Simulation summary

2×1-reconstructed (100) face of silicon with one hydrogen atom chemisorbed on every dimer atom, band of the antisymmetric Mo-Cl stretch of Cl bonded to Mo (the higher in wavenumber of 2 such; one mode per cell) at the reacting site after the step Si-H* + MoCl5 → Si-MoCl4* + HCl, 1.2 nm² cell; DFT-PBEsol (remark: the product may have lower forms); mean bond distance of the stretching bonds: 2.231 Å
OH-terminated amorphous SiO<sub>2</sub> (4.1 OH nm⁻²), band of the symmetric Si-Cl stretch of Cl bonded to Si (mixed with the motion of the slab's own bonds; skeletal bend at Si bonded to three Cl and O; one mode per cell) at the reacting site before the step O-H* + O-SiCl3* → (O)2SiCl2* + HCl (earlier: SiCl4 binds at O-H and loses Cl as HCl), 1.5 nm² cell; DFT-PBEsol (remark: one small patch, and a learned potential made the glass); mean bond distance of the stretching bonds: 2.027 Å
β-Si3N4(0001) with 6.0 NH2 and 6.0 NH per nm², band of the antisymmetric N-H stretch of weakly hydrogen-bonded NH2 bonded to Si (4 modes per cell) at the reacting site before the step N-MoF5* + N2H4 → N-MoF4(NHNH2)* + HF (earlier: MoF6 binds at N-H and loses F as HF; one surface proton had also moved), 1.5 nm² cell; rev-vdW-DF2; mean bond distance of the stretching bonds: 1.019 Å
hydroxylated monoclinic HfO2(-111), with 2.3 terminal OH and 2.3 bridging OH per nm², band of the Hf-O stretch of OH bonded to Hf (mixed with the torsion of OH bonded to Hf; 3 modes per cell), 1.3 nm² cell; r2SCAN+rVV10; mean bond distance of the stretching bonds: 2.036 Å; Cartesian force constant of the bonded pair projected onto the bond axis: 12.6 eV/Å²; assigned motion's contribution to the vibrational band: 74 %